formula  symmetry  method  electron-phonon resistivity at 300 K [μΩ-cm]
rhombohedral ordered Hf0.25Zr0.75N  R-3m  DFT-r2SCAN  17.0
Mg2Ni2Sn  Immm  DFT-r2SCAN  11.2
orthorhombic Ti3C2N  Immm  DFT-r2SCAN  13.2
cubic LiMg3Pb2  Pn-3m  DFT-r2SCAN  35.7
orthorhombic Y5Ni2Al3  Cmcm  DFT-r2SCAN  129.4
LaAg2Zn3  P6/mmm  DFT-r2SCAN  24.8
monoclinic Ta4Nb2C5  C2/m  DFT-r2SCAN  34.4
trigonal LiCu2Se2  P-3m1  DFT-r2SCAN  51.4
tetragonal ErNi2Ge2  I4/mmm  DFT-r2SCAN  22.8
hexagonal Ag3Ga  P-6m2  DFT-r2SCAN  6.5
rhombohedral Sn4P3 (tetratin triphosphide)  R-3m  DFT-r2SCAN  21.6
orthorhombic Cs2PdAg2  Immm  DFT-r2SCAN  37.4